Crystal  Space group  Method  Result
cobalt gallium fluoride (CoGa2F9)  C2/m  r2SCAN+U  main component Vzz of the EFG tensor at Co 20.9 ×10²¹ V/m²; quadrupole asymmetry parameter for cobalt 0.01; magnitude of the Co quadrupole coupling constant 212 MHz; highest nuclear quadrupole resonance frequency of cobalt 45.5 MHz; main component Vzz of the EFG tensor at Ga 2.19 ×10²¹ V/m²; quadrupole asymmetry parameter for gallium 0.08
potassium lead protactinium telluride (K3Pb2PaTe6)  C2/m  r2SCAN+rVV10  calculated lowest direct bandgap 1.31 eV; calculated SOC-corrected band gap 1.12 eV
Ca-Mg-Pd compound Ca3MgPd8  R3m  r2SCAN  Re(ε) at 633 nm -7.8; imaginary part of the dielectric function at 633 nm 14
Gd3Rh2Ag  P4/mmm  r2SCAN  main component Vzz of the EFG tensor at Ag 1.96 ×10²¹ V/m²; quadrupole asymmetry parameter for silver 0.00
C11H11IN2O2  P-1  r2SCAN+rVV10 shifted to the HSE06 gap  refractive index at 589 nm for light polarized almost perpendicular to the bc plane 1.61; refractive index at 589 nm for light polarized at 36° to b 1.89; principal refractive index at 589 nm (axis inclined 36° to c) 2.70
C7H8N2S  P21/c  r2SCAN+rVV10 shifted to the HSE06 gap  static index of refraction (electronic only) 1.83; clamped-ion dielectric permittivity ε(∞) 3.35; RI at 589 nm 1.89; zero-frequency electronic birefringence Δn(0) 0.187; birefringence at 589 nm 0.206; reciprocal dispersive power 20
C10H8N2O4S  P-1  r2SCAN+rVV10  electron effective mass 9.10 m0
MgIr2Ga  P4/mmm  r2SCAN  unscreened Drude plasma frequency ħω_p 6.85 eV; minimum Drude plasma frequency over polarization directions 6.61 eV; ħω of the lowest plasmon 19.64 eV; solar energy absorption of an opaque layer 39 %; T_lum (film thickness 10 nm) 31 %; hyperbolic bandwidth 0.00 eV
BaMn(SeO4)2  R-3  r2SCAN+U  Curie point 0.99 K; molecular-field ordering temperature 2.1 K; Weiss temperature θW 2.1 K; magnon band width 0.32 meV
scandium cobalt germanide (ScCoGe2)  Pbam  r2SCAN  μ_0M_s 0.036 T; electron spin polarisation at εF 5 %
Ag2SnTeO6  C2/m  r2SCAN  main component Vzz of the EFG tensor at Ag -4.53 ×10²¹ V/m²; quadrupole asymmetry parameter for silver 0.45; main component Vzz of the EFG tensor at Sn -0.70 ×10²¹ V/m²; quadrupole asymmetry parameter for tin 0.81; main component Vzz of the EFG tensor at Te 1.27 ×10²¹ V/m²; quadrupole asymmetry parameter for tellurium 0.87
Cr-Mn-Co compound Cr2MnCo  F-43m  r2SCAN + spin-orbit coupling  total spin magnetisation (μ₀M_spin) 0.95 T
BaRhSnGe  P4/nmm  r2SCAN  occupation n_5p per Ba atom 6.0; centre of gravity of the occupied Ba 5p states with respect to the Fermi energy -13.99 eV; occupation n_4d per Rh atom 8.4; centre of gravity of the occupied Rh 4d states with respect to the Fermi energy -2.84 eV; occupation n_5s per Sn atom 1.5; centre of gravity of the occupied Sn 5s states with respect to the Fermi energy -7.02 eV
MnAmO3  Pnma  r2SCAN+U  occupation n_3d per Mn atom 4.9; centre of gravity of the occupied Mn 3d states with respect to the Fermi energy -4.54 eV; occupation n_6d per Am atom 1.2; centre of gravity of the occupied Am 6d states with respect to the Fermi energy -4.79 eV; occupation n_5f per Am atom 6.2; centre of gravity of the occupied Am 5f states with respect to the Fermi energy -0.87 eV
sodium manganese titanium sulfide (Na2MnTiS4)  P2/m  r2SCAN  manganese site moment 4.18 μ_B; titanium site moment 0.34 μ_B
Y-In compound Y2In3  Fdd2  r2SCAN  occupation n_4d per Y atom 2.0; centre of gravity of the occupied Y 4d states with respect to the Fermi energy -1.73 eV; occupation n_5s per In atom 1.1; centre of gravity of the occupied In 5s states with respect to the Fermi energy -5.70 eV; occupation n_5p per In atom 2.2; centre of gravity of the occupied In 5p states with respect to the Fermi energy -2.57 eV
C16H22Ce2O14P4  P-1  r2SCAN+rVV10  cerium site moment 0.94 μ_B
potassium sodium iron chloride (K3NaFeCl6)  C2/m  r2SCAN+U+rVV10  average K Bader charge 0.87 e; average Na Bader charge 0.88 e; average Fe Bader charge 1.34 e; average Cl Bader charge -0.80 e
KLaSiSe4  P21  r2SCAN+rVV10  bulk-to-shear modulus ratio 1.74; speed of longitudinal sound waves 3.10 km/s; speed of sound (transverse waves) 1.77 km/s; average sound velocity 1.97 km/s; Debye temperature TD 191 K; minimum phonon thermal conductivity 0.39 W m⁻¹ K⁻¹
Sc-Fe-Pt compound Sc2FePt  P4/mmm  r2SCAN  Sc spin moment magnitude (with SOC) 0.30 μ_B; Fe spin moment magnitude (with SOC) 2.49 μ_B; net spin magnetic moment including spin–orbit interaction 1.36 μB per formula unit
HfTaCu  P4/nmm  r2SCAN  ωp 5.13 eV; Fermi-surface rms average of vF 4.70 ×10⁵ m/s; ρ0λ product 9.06 ×10⁻¹⁶ Ω m²; smallest principal plasma frequency 3.27 eV; maximum plasma energy ħω_p 5.85 eV; resistivity scaling figure of merit ρλ for the best axis 6.96 ×10⁻¹⁶ Ω m²
calcium vanadium copper phosphide (Ca3V2Cu2P4)  P-3m1  r2SCAN  average Ca Bader charge 1.42 e; average V Bader charge 1.03 e; average Cu Bader charge -0.10 e; average P Bader charge -1.53 e
NiSb2F8·6H2O  P21/c  r2SCAN+U+rVV10  nickel site moment 1.74 μ_B
CrFe5  C2/m  r2SCAN  C44 108 GPa; C55 91.5 GPa; C66 108 GPa; C15 -25.9 GPa; C25 0.8 GPa; C35 26.6 GPa